r²SCAN gives the (001) surface of MgSi2B12 (Pnma) (ending in MgB6 over Si) a specific surface energy of 2.8 J m-2.
HSE predicts that the V(Sb)-Be(Ga) associate in GaSb has a magnetic moment (q = +2) of 0 Bohr magnetons and a magnetic moment (q = 0) of 0 Bohr magnetons.